Calculated properties

crystal & symmetry & case & theory & remark & result \\
\hline
AlB4Sb5 & Imm2 & - & MACE-MPA-0 (machine-learned potential) & - & lowest zone-center optical phonon frequency (negative if imaginary) 64.67 1/cm \\
nitrous oxide & Pnma & +1.12% shear, axes [001] and [100] & DFT-LDA & doubtful & electron effective mass m* 1.95 m₀ \\
BaAl2HfO6 & I-42m & - & r2SCAN meta-GGA & - & formation enthalpy -3.23 eV per atom \\
RbKHgSb & P6_3mc & - & WC & doubtful: it includes the strain energy of another functional's geometry & E − E(P-6m2) -3.26 meV/atom \\
Ti3Nb2C4 & C2/m & -1.2% biaxial strain in the (010) plane & GGA-PBEsol & - & volume per atom 11.2 Å³ per atom \\
Ru2CuAl6 & C2/m & ordered, space group Immm & PBEsol+DMFT & - & long-time d-shell moment in the paramagnet (maximum over sites) 0.075 μ_B; max. d-shell μ_inst 1.349 μ_B; mass enhancement m*/m 1.069 \\
Na2BaMnP2O8 & P-3m1 & - & revTPSS & doubtful: it includes the strain energy of another functional's geometry & formation enthalpy -2.35 eV per atom \\
cubic double perovskite strontium aluminum tantalate & - & uniaxial strain ∥ [110]: +2%, transverse dimensions constant & HSE06 hybrid DFT & - & theoretical band-gap energy 4.70 eV \\